DFT results

## LiB13C2 in Imma, C vacancy
DD-RSH-CAM results
ε(-/2-) − E_v: 1.98 eV
E_c − ε(-/2-): 1.64 eV